Calculated properties

monolayer PtTe2 in contact with Nb(110) by r²SCAN+rVV10 with HSE06 band edges (remark: the sheet didn't stay whole; this method failed a lab check: a barrier's change between two contacts, against spectra) => electron barrier 1.035 eV, hole barrier -0.384 eV